Computed values

r2SCAN+rVV10 run on SnGe2S4Te2 (Cm) finished: density = 5.038 g/cm³, mean distance to the nearest neighbour = 2.493 Å, lattice constant a = 13.35 Å, lattice constant b = 3.662 Å, lattice constant c = 9.042 Å, β of the conventional cell = 105.1 °
r2SCAN run on Al4Co2CuRu (I4/mmm) finished: density = 6.652 g/cm³, mean distance to the nearest neighbour = 2.456 Å, lattice constant a = 3.945 Å, lattice constant c = 12.52 Å, mean distance from the Cu site to its 8 nearest neighbours = 2.587 Å
r2SCAN run on In2Ti6O (P-3m1), started as C2/m finished: density = 6.076 g/cm³, mean distance to the nearest neighbour = 2.299 Å, lattice constant a = 5.922 Å, lattice constant c = 4.795 Å, shortest distance from In to another atom = 2.935 Å
PBEsol run on GaCo2V (Fm-3m) finished: density = 8.628 g/cm³, mean distance to the nearest neighbour = 2.461 Å, lattice constant a = 5.684 Å, mean distance from the Ga site to its 8 nearest neighbours = 2.461 Å; vs experimental value: a = 5.779 Å (Heusler)
r2SCAN run on Rb2TlAlCl6 (P4/mmm) finished: density = 3.213 g/cm³, mean distance to the nearest neighbour = 2.735 Å, lattice constant a = 5.523 Å, lattice constant c = 10.42 Å, mean distance from the Al site to its 2 nearest neighbours = 2.123 Å
r2SCAN+D3(BJ) run on CuS2C2O6Cl6 (P-1) finished: density = 2.744 g/cm³, mean distance to the nearest neighbour = 1.623 Å, lattice constant a = 5.262 Å, lattice constant b = 5.466 Å, lattice constant c = 11.30 Å, mean distance from the Cl site to its first shell of neighbours = 1.747 Å
r2SCAN run on Hg2Cd3Se4Te (R3m) finished: density = 6.471 g/cm³, mean distance to the nearest neighbour = 2.675 Å, lattice constant a = 4.413 Å, lattice constant c = 53.95 Å, mean distance from the Hg site to its 4 nearest neighbours = 2.708 Å
r2SCAN run on Nb5VCoAg (Pmm2) finished: density = 8.640 g/cm³, mean distance to the nearest neighbour = 2.550 Å, lattice constant a = 5.084 Å, lattice constant b = 5.103 Å, lattice constant c = 5.054 Å, mean distance from the Ag site to its 12 nearest neighbours = 2.857 Å
r2SCAN run on Cs4AsI (P4/mmm), P2/m order with 67% unlike pairs finished: density = 3.495 g/cm³, mean distance to the nearest neighbour = 3.749 Å
r2SCAN run on Pt4Sr5 (C2/m) finished: density = 7.667 g/cm³, mean distance to the nearest neighbour = 2.972 Å, lattice constant a = 11.24 Å, lattice constant b = 4.188 Å, lattice constant c = 11.61 Å, β of the conventional cell = 105.1 °
HSE06 run on Nb2Ca3O8 (R-3m) finished: density = 3.816 g/cm³, mean distance to the nearest neighbour = 1.938 Å, lattice constant a = 5.920 Å, lattice constant c = 18.67 Å, mean distance from the Ca site to its first shell of neighbours = 2.372 Å; vs experimental value: Nb2Ca3O8 (phase not stated): density = 4.23 g/cm³
r2SCAN run on Y2S2Te (Immm) finished: density = 4.054 g/cm³, mean distance to the nearest neighbour = 2.793 Å, lattice constant a = 4.195 Å, lattice constant b = 5.354 Å, lattice constant c = 13.48 Å, mean distance from the Y site to its 6 nearest neighbours = 2.843 Å
PBEsol run on Al2FeSn4O (P-3m1) finished: density = 6.612 g/cm³, mean distance to the nearest neighbour = 2.683 Å, lattice constant a = 3.178 Å, lattice constant c = 17.24 Å, mean distance from the Sn site to its 3 nearest neighbours = 2.560 Å
r2SCAN run on Cu7Co2 (P-31m) finished: density = 9.181 g/cm³, mean distance to the nearest neighbour = 2.500 Å, lattice constant a = 4.334 Å, lattice constant c = 6.255 Å, mean distance from the Co site to its 12 nearest neighbours = 2.519 Å
r2SCAN run on Sc2IrRuCo4C2 (I4/mmm) finished: density = 8.788 g/cm³, mean distance to the nearest neighbour = 2.116 Å, lattice constant a = 5.485 Å, lattice constant c = 8.077 Å, mean distance from the Ir site to its 2 nearest neighbours = 2.035 Å
r2SCAN run on Ga4CoRhSc2 (Amm2) finished: density = 6.907 g/cm³, mean distance to the nearest neighbour = 2.513 Å, lattice constant a = 6.554 Å, lattice constant b = 4.088 Å, lattice constant c = 9.523 Å, mean distance from the Rh site to its 9 nearest neighbours = 2.633 Å
PBEsol run on CuSb2PtO6 (R3) finished: density = 7.838 g/cm³, mean distance to the nearest neighbour = 2.017 Å, lattice constant a = 5.604 Å, lattice constant c = 13.98 Å, mean distance from the Sb site to its 6 nearest neighbours = 2.282 Å
r2SCAN run on VWZn (P3m1) finished: density = 11.55 g/cm³, mean distance to the nearest neighbour = 2.568 Å, lattice constant a = 4.404 Å, lattice constant c = 2.568 Å, mean distance from the Zn site to its 14 nearest neighbours = 2.829 Å
HSE06 run on MgSr2Se3 (P-3m1) finished: density = 4.466 g/cm³, mean distance to the nearest neighbour = 2.963 Å, lattice constant a = 4.243 Å, lattice constant c = 10.41 Å, mean distance from the Se site to its 6 nearest neighbours = 3.006 Å
PBEsol run on Cu9MnNb2 (P4/mmm) (remark: not the ground state) finished: density = 8.676 g/cm³, mean distance to the nearest neighbour = 2.595 Å, lattice constant a = 3.683 Å, lattice constant c = 11.47 Å, mean distance from the Cu site to its 12 nearest neighbours = 2.638 Å
r2SCAN run on Al3B4Sb5As2 (Imm2) finished: density = 4.960 g/cm³, mean distance to the nearest neighbour = 2.373 Å, lattice constant a = 3.860 Å, lattice constant b = 3.874 Å, lattice constant c = 39.53 Å, mean distance from the Sb site to its first shell of neighbours = 2.434 Å
r2SCAN run on Ag4CaP2 (R-3m) finished: density = 6.721 g/cm³, mean distance to the nearest neighbour = 2.668 Å, lattice constant a = 4.437 Å, lattice constant c = 23.20 Å, mean distance from the Ag site to its first shell of neighbours = 2.813 Å
r2SCAN run on Hg5Pt3 (Cmmm) finished: density = 17.49 g/cm³, mean distance to the nearest neighbour = 2.854 Å, lattice constant a = 7.754 Å, lattice constant b = 8.769 Å, lattice constant c = 4.435 Å, mean distance from the Hg site to its 12 nearest neighbours = 3.014 Å
r2SCAN run on Hf3CaSr2O9 (Pm) finished: density = 7.422 g/cm³, mean distance to the nearest neighbour = 2.154 Å, lattice constant a = 5.699 Å, lattice constant b = 24.32 Å, lattice constant c = 5.778 Å, β of the conventional cell = 90.11 °